Q: What does r²SCAN give for a substitutional S dopant adjacent to interstitial Cl in silicon (Si) (M_tot = 0 μ_B at q = +1, M_tot = 1 μ_B at q = 0) (remark: it has rearranged away from the named sites; such values missed their lab check)?
A: The energy released on relaxing charge state +1 from the equilibrium geometry of charge state 0 to its own is 0.40 eV.

Q: What does harmonic transition-state theory on rev-vdW-DF2 give for the reaction Ta((CH3)3CN)* → Ta(CH3C(CH2)(CH3)N)* + H* on Si-terminated TaSi2(10-12) (remark: this method missed its lab check on barriers; the barrier may be too low, as DFT didn't follow the whole path)?
A: The log10 of the forward rate constant in s⁻¹ at 200 °C is 4.2, the log10 of the forward rate constant in s⁻¹ at 300 °C is 5.8, the log10 of the forward rate constant in s⁻¹ at 400 °C is 6.9 and the log10 of the site-normalized backward rate constant in s⁻¹ at unit coverages, 300 °C is 4.3.

Task: estimate the r2SCAN on r2SCAN+rVV10 geometries result for one Kr atom in amorphous SiO2 with one OH group to six Si (modelled as Si36O75H6) (remark: not checked against measurements; the glass is a bond-switching model).
Answer: median permeation barrier over 5 cells (highest point on the lowest-barrier path through the glass, relative to the free gas) 1.62 eV and median diffusion activation energy E_D (5 cells, maximum along the most favourable pathway through the glass, measured from the most stable site) 1.73 eV

Q: What does r²SCAN give for polar orthorhombic HfO2 (Pca2₁) with N on 9.38% of anion sites, charge-compensated by vacancies on 4.69% of O sites (variable-cell relaxation to zero stress, Hf32O55N6 supercell) (remark: not checked against measurements)?
A: The a-axis lattice constant is 5.222 Å, the cell parameter b is 5.039 Å and the c is 5.098 Å.

Task: estimate the a collision-limit estimate on CCSD(T)//PBE0-D3(BJ) result for the gas-phase reaction InCl3(OH2) → InCl3 + H2O (remark: not checked against measurements).
Answer: maximum possible log10 k∞ at 200 °C, k∞ in s⁻¹ 8.0, maximum possible log10 k∞ at 300 °C, k∞ in s⁻¹ 9.4 and maximum possible log10 k∞ at 400 °C, k∞ in s⁻¹ 10.4

Q: What does r2SCAN+rVV10 give for a free-standing (210) film of 3 cation layers cut from antipolar orthorhombic (Pbca) ZrO2 (indexed on a 10.1 × 5.3 × 5.1 Å cell, bare) (remark: not checked against measurements; it may have no barrier to the lower form; only metastable)?
A: The average metal–oxygen bond distance for O bonded to 2 cations on the side with the lower vacuum level is 2.01 Å, the mean Bader partial charge of O with cation coordination number 2 at the lower-vacuum-level termination is -1.25 e, the average metal–oxygen bond distance for O bonded to 3 cations on the side with the lower vacuum level is 2.12 Å and the mean Bader partial charge of O with cation coordination number 3 at the lower-vacuum-level termination is -1.32 e.

Q: What does one-shot HSE06 on r2SCAN+rVV10 orbitals and geometries give for an isolated slab with 2 metal-atom layers built from bulk P21/c HfO2 in the (111) orientation (in-plane cell optimized, areas taken as A_0 (as cut), no surface passivation) (remark: not checked against measurements; the film left that phase as it relaxed, and what it became depends on the search)?
A: The slab energy in excess of the bulk crystal divided by the total area of both surfaces is 0.901 J m⁻² and the E_rel (reference: bulk monoclinic P21/c) is 682.8 meV per cation.

Task: estimate the transition-state theory on r2SCAN+rVV10 result for the reaction AcOH → OAc* + H* (by O-H scission; AcOH = acetic acid) on amorphous WO3 with 4.1 OH per nm² (a model of tungsten's native oxide) (1.46 nm² cell, gas at 10 Pa) (remark: this method missed its lab check on sticking probabilities; a higher saddle may lie on the way; an unconfirmed saddle; one patch of a glass that a learned potential made; with estimated vibrations).
Answer: base-10 logarithm of the Arrhenius A factor for reaction from the adsorbed precursor state in s⁻¹ at 250 °C 14.1 and log10 of the first-order rate constant for reaction of the adsorbed species, in s⁻¹, at 250 °C 5.5

Q: What does LAK + Landauer transport give for S solute at the Σ5 (310)[001] STGB in bcc Mo (interstitial, 1.27 solute atoms/nm²) (remark: the same calculation in r2SCAN missed its lab check on pure metals' clean boundaries; may not be converged)?
A: The added area-specific resistance vs. the undoped boundary is 0.115 fΩ m², the area-normalized resistance is 0.818 fΩ m², the average probability of electron reflection is 49.2 % and the area-normalized Landauer conductance is 0.6010 ×10¹⁵ S/m².

Q: What does ωB97M-V/SMD//B3LYP-D4 with no outer waters give for [Ti(OH)3(H2O)3]⁺ dissolved in water (distorted octahedron, spin multiplicity 1)?
A: The intrinsic atomic orbital (IAO) charge of the Ti atom is 1.50 e, the average H2O ligand charge (IAO) is 0.17 e, the average IAO charge per hydroxide ligand is -0.34 e and the intrinsic atomic orbital (IAO) charge of the most positive hydrogen is 0.441 e.

Task: estimate the GGA-PBEsol result for B-substituted wurtzite Ga0.75Sc0.25N (4.17% cation-site substitution) (fully relaxed Ga34Sc12B2N48 supercell, one special quasi-random structure) (remark: not checked against measurements).
Answer: static relative permittivity ε_r normal to c at constant strain 11.18 and static dielectric constant parallel to c at constant strain, ε_∥^S 13.70

Task: estimate the ωB97X-D3(BJ) result for gaseous GeHEt⁻ (doublet, anion of: ethylhydridogermanium).
Answer: E_ZPE 1.898 eV

Q: What does harmonic transition-state theory on r2SCAN+rVV10//rev-vdW-DF2 give for the NiSi(010) surface step SiH2N(CH3)2(ad) → SiHN(CH3)2(ad) + H(ad) (Ni/Si-terminated, cell edges b < a < c) (remark: the same calculation in rev-vdW-DF2 missed its lab check on barriers)?
A: The log10 of the forward rate constant in s⁻¹ at 200 °C is 12.1, the log10 of the forward rate constant in s⁻¹ at 300 °C is 12.3, the log10 of the forward rate constant in s⁻¹ at 400 °C is 12.5 and the log10 of the site-normalized backward rate constant in s⁻¹ at unit coverages, 300 °C is 7.5.

Q: What does transition-state theory on RPBE//r2SCAN+rVV10 give for the etch step NF3(g) → F (on 1 Al) + NF2 (on 2 Al) (NF3 breaking its N-F bond) on bare Al(111) (1.10 nm² cell) (remark: not checked against measurements)?
A: The log10(rate/s⁻¹) per free site, from the gas at 1 Torr and 25 °C is 0.6, the log10(rate/s⁻¹) per free site, from the gas at 1 Torr and 250 °C is 1.9 and the log10(rate/s⁻¹) per free site, from the gas at 1 Torr and 600 °C is 2.8.

Q: What does HSE06 on r2SCAN geometries give for an O atom (bonded to 3 Ga; 2.23 Å from the defect) at an O vacancy holding one H (charge +1; as H on metal; the missing O was bonded to 3 Ga; nearest metals Ga at 2.0 Å, Ga at 2.2 Å, Ga at 2.7 Å, Ga at 3.0 Å and Ga at 3.3 Å) in non-crystalline In-Ga oxide of metal composition In:Ga = 1:5 (remark: such values missed their lab check; a learned potential made the glass; includes a lasting rearrangement of the glass)?
A: The ¹⁷O quadrupolar coupling constant C_Q is 5.88 MHz.

Q: What does r²SCAN give for Cl in fcc Rh at the Σ = 11 symmetric tilt boundary, GB plane (113), rotation axis [1-10] (areal solute density 1/0.84 nm⁻²) (remark: this method missed its lab check)?
A: The energy change on moving the solute from a substitutional site in bulk Rh to the most stable segregation site is -0.82 eV.

Q: What does r²SCAN give for a Zn atom (bonded to 4 O; 2.46 Å from the defect) at interstitial H (charge +1; as a hydroxyl; nearest metals Zn at 2.5 Å, Zn at 2.5 Å, Zn at 2.5 Å, In at 2.6 Å and In at 2.7 Å) in amorphous 2:1:2 indium-gallium-zinc oxide (remark: such values missed their lab check; a learned potential made the glass; the structure isn't a minimum in HSE06; the sign means little, as η is near 1)?
A: The QCC C_Q for Zn-67 is 17.2 MHz and the EFG asymmetry parameter η is 0.99.

Task: estimate the rev-vdW-DF2 result for sulfur atom bound to the bare ruthenium(0001) surface (adsorbate loading of 0.99 per nm²) (remark: the same calculation in r2SCAN+rVV10 missed its lab check).
Answer: adsorption energy, defined as E(adsorbate/surface) − E(surface) − E(free adsorbate) -5.90 eV

Q: What does r2SCAN+rVV10 give for a free-standing (0001) film of 4 cation layers cut from hexagonal (P-3m1) La2O3 (indexed on a 3.9 × 3.9 × 6.1 Å cell, bare) (remark: not checked against measurements)?
A: The ECN of cation layer 1 from each surface, averaged over the two sides is 4.8 and the ECN of cation layer 2 from each surface, averaged over the two sides is 6.0.

Q: What does GGA-PBEsol give for cubic platinum (Pt) (No. 225) (fully relaxed (111)[1-10] shear deformation) (remark: sensitive to the electronic smearing)?
A: The τ_true(γ = 1.4%) is 0.79 GPa, the τ_true(γ = 3.5%) is 1.72 GPa, the τ_true(γ = 4.4%) is 1.95 GPa, the τ_true(γ = 5.2%) is 2.06 GPa, the τ_true(γ = 5.6%) is 2.06 GPa and the τ_true(γ = 6.1%) is 2.05 GPa.

Q: What does HSE06 ΔSCF on r2SCAN geometries give for an O atom (neighbours Ga at 1.88 Å (which has 4 O), In at 2.06 Å (6 O), In at 2.10 Å (5 O)) in non-crystalline In-Ga oxide of metal composition In:Ga = 3:1 (no defects, quench #4) (remark: not checked against measurements; a learned potential made the glass)?
A: The O 1s binding energy relative to the average for oxygen in the defect-free film is 0.46 eV.

Task: estimate the r2SCAN+rVV10 result for an unsupported ultrathin film of rutile-phase TiO2 (P42/mnm) consisting of 6 cation planes parallel to (110) (clean slab) (remark: not checked against measurements; the k-mesh can miss a band edge).
Answer: depth of the bulk conduction band minimum below the mean vacuum level of the two faces 5.26 eV

Task: estimate the rev-vdW-DF2 result for a parallel-oriented WSe2 bilayer during a lateral shift of its top layer from AbA BcB to AbA CaC stacking (compressive normal stress of 1 GPa across the layers, letters run bottom to top, capital letters denote anions) (remark: not checked against measurements; sensitive to the choice of valence shells).
Answer: γ_DW (shear, Frenkel-Kontorova) 1.124 eV/nm, line energy of a tensile domain wall in the Frenkel-Kontorova model 1.757 eV/nm and width of a tensile stacking boundary according to the Frenkel-Kontorova model 5.37 nm

Task: estimate the r2SCAN+rVV10 result for adsorbed W cluster of size n = 5 on Cu(100) (no reaction with the surface) (remark: this method missed its lab check; rests on an intact structure that is metastable against reacting with the surface).
Answer: energy of the heaped or upright form less the flat-lying form -0.94 eV